Calculations on an O atom (in a molecule with no bond to the surface; bonded to C; accepting 2 H bonds from O) of intact adsorbed butanal on a-SiO2 functionalized with OH at 4.1 groups/nm² (coverage 0.69 per nm²) with HSE06 ΔSCF on r2SCAN+rVV10 geometries (remark: its lab check passed, but had no case like this; one small patch, and a learned potential made the glass; the surface is metastable, as it has a lower form; at best metastable, as a reacted form is lower) yield an O 1s core-level binding energy (CLBE, from the surface's pre-adsorption vacuum level, aligned to one measured peak) of 538.64 eV and an O 1s CLS relative to the substrate component of 0.47 eV.